[rev-vdW-DF2] Ru(dmbd)(CO)3 adsorbed on Ru(10-15) precovered with 5.9 CO per nm², 1.69 nm² cell, dmbd: 2,3-dimethylbutadiene (remark: this method missed its lab check on clean surfaces; it may split as it lands): change in adsorption energy relative to the clean surface (positive = weaker binding) = 0.49 eV
[rev-vdW-DF2] Si2H6/TaSi2(10-12) (Si termination, CH3O precoverage 7.9 nm⁻²), slab area 1.53 × 10⁻¹⁴ cm² per cell (remark: this method missed its lab check on clean surfaces; the surface itself rearranges; the layer rearranges into a lower form than its reference; an adsorbed state may be short-lived; it may split as it lands; an adsorbate has partly split; the layer has a lower arrangement that the search missed; the search may have missed a lower arrangement of the layer; may include a further rebuilding of the surface; it binds differently on the clean surface): change in adsorption energy relative to the clean surface (positive = weaker binding) = 1.11 eV
[r2SCAN+rVV10//rev-vdW-DF2] HCO adsorbed on Ir(111) precovered with 1.9 (Cp) per nm², 1.61 nm² cell (remark: the same calculation in rev-vdW-DF2 missed its lab check on clean surfaces; the layer has a lower arrangement that the search missed; the clean surface's cell may differ in width): change in adsorption energy relative to the clean surface (positive = weaker binding) = 0.12 eV
[optB88-vdW//rev-vdW-DF2] SiH3SiHSiH3 adsorbed on Si-terminated IrSi(011) (axes b < a < c) with 7.6 Si per nm² adsorbed beforehand, slab area 1.57 × 10⁻¹⁴ cm² per cell (remark: the same calculation in rev-vdW-DF2 missed its lab check on clean surfaces; an adsorbate has partly split; an adsorbed state may be short-lived): change in adsorption energy relative to the clean surface (positive = weaker binding) = 0.87 eV
[r2SCAN+rVV10//rev-vdW-DF2] atomic H adsorbed on Rh(111) precovered with 2.5 (MeCp) per nm², 1.57 nm² cell (remark: the same calculation in rev-vdW-DF2 missed its lab check on clean surfaces; the slab's lower magnetic state isn't used; the clean surface's cell may differ in width): change in adsorption energy relative to the clean surface (positive = weaker binding) = 0.12 eV
[optB88-vdW//rev-vdW-DF2] SiH3SiH2SiH2* on (CH3)3CN-precovered Si-terminated t-MoSi2(112) (2.4 (CH3)3CN per nm²), slab area 1.65 × 10⁻¹⁴ cm² per cell (remark: the same calculation in rev-vdW-DF2 missed its lab check on clean surfaces; the clean surface's cell may differ in width): change in adsorption energy relative to the clean surface (positive = weaker binding) = 0.55 eV
[RPBE//rev-vdW-DF2] Mo(CH2CHCH2)Cp(CO)2 adsorbed on Mo(321) precovered with 6.6 CO per nm², slab area 1.67 × 10⁻¹⁴ cm² per cell (remark: the same calculation in rev-vdW-DF2 missed its lab check on clean surfaces; an adsorbate's ring lies on the surface, and has nearly left its metal; an adsorbed state may be short-lived): change in adsorption energy relative to the clean surface (positive = weaker binding) = 1.81 eV
[r2SCAN+rVV10//rev-vdW-DF2] NbCl5/NbSi2(10-12) (Si termination, N(CH3)2 precoverage 3.3 nm⁻²), slab area 1.53 × 10⁻¹⁴ cm² per cell (remark: the same calculation in rev-vdW-DF2 missed its lab check on clean surfaces; the layer rearranges into a higher form than its reference, and a lower one may exist; it may split as it lands; the search may have missed a lower arrangement of the layer): change in adsorption energy relative to the clean surface (positive = weaker binding) = 0.98 eV
[optB88-vdW//rev-vdW-DF2] atomic I adsorbed on Co/Si-terminated CoSi(100) precovered with 1.9 (EtCp) per nm², slab area 1.56 × 10⁻¹⁴ cm² per cell (remark: the same calculation in rev-vdW-DF2 missed its lab check on clean surfaces; the clean surface's cell may differ in width): change in adsorption energy relative to the clean surface (positive = weaker binding) = -0.16 eV
[rev-vdW-DF2] AlH(CH3) adsorbed on Al/Ni-terminated NiAl(110) precovered with 3.7 (Cp) per nm², 1.64 nm² cell (remark: this method missed its lab check on clean surfaces; the clean surface's cell may differ in width): change in adsorption energy relative to the clean surface (positive = weaker binding) = 0.55 eV
[optB88-vdW//rev-vdW-DF2] SiH3CH3 adsorbed on F-precovered (17.7 nm⁻²) Si-terminated Mo3Si(110), slab area 1.35 × 10⁻¹⁴ cm² per cell (remark: the same calculation in rev-vdW-DF2 missed its lab check on clean surfaces; the surface itself rearranges; it binds differently on the clean surface): change in adsorption energy relative to the clean surface (positive = weaker binding) = 0.93 eV
[r2SCAN+rVV10//rev-vdW-DF2] SiHI2/RhSi(011) (MnP-type, b < a < c setting, Si-terminated) with 8.2 I/nm² preadsorbed, slab area 1.58 × 10⁻¹⁴ cm² per cell (remark: the same calculation in rev-vdW-DF2 missed its lab check on clean surfaces; the layer rearranges into a higher form than its reference, and a lower one may exist; an adsorbed state may be short-lived): change in adsorption energy relative to the clean surface (positive = weaker binding) = 3.15 eV
[r2SCAN+rVV10//rev-vdW-DF2] Cu(dmap)2 adsorbed on Al-terminated θ-CuAl2(001) precovered with 5.5 CH3 per nm², 1.83 nm² cell, dmap: 1-dimethylamino-2-propoxide (remark: the same calculation in rev-vdW-DF2 missed its lab check on clean surfaces; the surface itself rearranges; the layer rearranges into a higher form than its reference, and a lower one may exist; a bond is so stretched that an adsorbate may be little more than its pieces; the clean surface was searched harder than the layer): change in adsorption energy relative to the clean surface (positive = weaker binding) = 1.26 eV
[r2SCAN+rVV10//rev-vdW-DF2] adsorbed SiH3 on iPr-amd-precovered (1.3 nm⁻²) Ni/Si-terminated NiSi(111), 1.54 nm² cell, iPr-amd: N,N'-diisopropylacetamidinate (remark: the same calculation in rev-vdW-DF2 missed its lab check on clean surfaces; the clean surface's cell may differ in width): change in adsorption energy relative to the clean surface (positive = weaker binding) = 0.11 eV
[optB88-vdW//rev-vdW-DF2] Ti(CH3CH(CH3)O)4 adsorbed on Si-terminated C54-TiSi2(111) precovered with 3.3 N(CH3)2 per nm², slab area 1.82 × 10⁻¹⁴ cm² per cell (remark: the same calculation in rev-vdW-DF2 missed its lab check on clean surfaces; it binds differently on the clean surface): change in adsorption energy relative to the clean surface (positive = weaker binding) = 0.97 eV
[optB88-vdW//rev-vdW-DF2] Co(Me-amd)2 adsorbed on Si-terminated CoSi2(111) precovered with 8.1 Cl per nm², 1.49 nm² cell, Me-amd: N,N'-dimethylacetamidinate (remark: the same calculation in rev-vdW-DF2 missed its lab check on clean surfaces; the surface itself rearranges; includes a transfer of charge that depends on the cell, and is probably overstated; it binds differently on the clean surface): change in adsorption energy relative to the clean surface (positive = weaker binding) = 2.04 eV